V4C2PS (P-6m2), neutral S-on-C antisite, 32-atom cell by r²SCAN -> average nearest-neighbor outward relaxation at the defect site 0.214 angstrom, maximum change in position of a host atom 0.290 angstrom